amorphous SiO2 with 4.1 OH per nm², reaction C4H12NSi* + NH3 → C4H14N2Si + H* at a full inhibitor layer of bis(dimethylamino)dimethylsilane (bound by SiMe2(NMe2)2 + H* → SiC4H12N* + C2H7N; 2.1 per nm²), 1.45 nm² cell, gas at 10 Pa by transition-state theory on optB88-vdW//r²SCAN+rVV10 (remark: r2SCAN+rVV10 missed its lab check on layers' densities and losses; one patch of a glass that a learned potential made; the slab has a lower form) => Arrhenius activation energy of the reaction from the adsorbed state (250 °C) 1.10 eV, log10 of the rate constant of the reaction from the adsorbed state in s⁻¹ (250 °C) 0.4, log10 of the reverse rate constant in s⁻¹ (250 °C) 5.2, Arrhenius activation energy of desorption of the gaseous product (250 °C) 1.17 eV, log10 of the rate constant of desorption of the gaseous product in s⁻¹ (250 °C) 7.4, log10 of the reaction probability per collision (250 °C) -12.5
amorphous Si3N4 surface with 4.3 NH2 nm⁻² and 4.3 NH nm⁻², reaction Ru(dmbd)(CO)3 → RuC9H10O3(NH2)* (in which the surface's Si-N bond parts, with what it took from the surface in brackets; Ru(dmbd)(CO)3 = tricarbonyl(2,3-dimethylbutadiene)ruthenium) at a full inhibitor layer of acetic acid (bound by AcOH + NH2* → C2H3O2* + NH3; 4.3 per nm²), less one molecule per cell,, cell footprint 1.16 nm², gas pressure set to 10 Pa by transition-state theory on optB88-vdW//r²SCAN+rVV10 (remark: not checked against measurements; an unconfirmed saddle; its edge-sharing tetrahedra may be unusually reactive; one patch of a glass that a learned potential made; the slab has a lower form; with estimated vibrations) => log10 of the net rate per site in s⁻¹, ignoring competing reactions (150 °C) -13.4, log10 of the net rate per site in s⁻¹, ignoring competing reactions (250 °C) -11.5, log10 of the net rate per site in s⁻¹, ignoring competing reactions (350 °C) -10.9
diamond cubic elemental silicon, nitrogen–sulfur defect pair (N_i–S_Si), charge +1, Cs symmetry, local vibrational mode: the 2nd highest of 3 by HSE06 at r²SCAN's lattice => harmonic wavenumber (64-site cell, one k-point) 719 cm-1
gaseous SeH(NCO)⁻, doublet, anion of: hydrido(isocyanato)selenium by ωB97X-D3(BJ) => Hirshfeld charge on the Se atom -0.28 e, Hirshfeld charge on the H atom 0.01 e, Hirshfeld charge on the isocyanato ligand -0.73 e, Hirshfeld spin population on the Se atom 0.73, Hirshfeld spin population on the H atom 0.01, Hirshfeld spin population on the isocyanato ligand 0.26
gas-phase dissociation C2Cl4⁺ → CCl2⁺ + CCl2, parent molecule: tetrachloroethylene by ωB97M-V//ωB97X-D3(BJ) (remark: not checked against measurements) => dissociation energy at 0 K 4.95 eV
wurtzite AlN with oxygen substituted on 6.25% of anion sites and a compensating cation-vacancy concentration of 2.08% of cation sites, (0001)-oriented film, -3% biaxial strain, Al47N45O3 supercell by r²SCAN+rVV10 (remark: this method missed its lab check) => electromechanical coupling kt² 2.8 %
gaseous MoCp2(NH2)2, name: diamidobis(cyclopentadienyl)molybdenum by ωB97M-V//ωB97X-D3(BJ) (remark: a ground state's spin is unsure) => Mo 4d share of the extra electron's orbital in the relaxed anion 69 %, C 2p share of the extra electron's orbital in the relaxed anion 14 %, N 2p share of the extra electron's orbital in the relaxed anion 10 %, root-mean-square radius of the extra electron's orbital in the relaxed anion 1.8 Å
wurtzite Al0.67Sc0.33N alloyed with Zn and Ti at 2.08% and 2.08% of the cation sites, respectively, fully relaxed, single Al30Sc16TiZnN48 SQS, single domain by HSE06 (remark: not checked against measurements) => piezoelectric constant e33 2.65 C/m², piezoelectric constant e31 -0.70 C/m², piezoelectric constant e15 -0.22 C/m², piezoelectric constant e31,f of a clamped film -2.49 C/m²